Compound & System & Method & Remark & Result \\
\hline
AlN(10-10), with one F on each top Al and one H on each top N, after adsorbing 8.6 HF per nm² & 0.93 nm² cell & r2SCAN+rVV10 & a rebuilt layer, which a real surface needn't reach & mean net atomic charge (Bader) of added F with 1 Al neighbors -0.89 e; mean F-Al bond distance for added F coordinated to 1 Al 1.684 Å \\
aminated monoclinic HfO$_2$(001) (3.8 bridging NH$_2$/nm², 3.8 bridging OH/nm²) after adsorption of 1.9 HF/nm² & 1.05 nm² cell & r2SCAN+rVV10 & a rebuilt layer, which a real surface needn't reach; the starting surface has a lower form & mean net atomic charge (Bader) of added H with 1 N neighbors 0.42 e; mean H-N bond distance for added H coordinated to 1 N 1.020 Å \\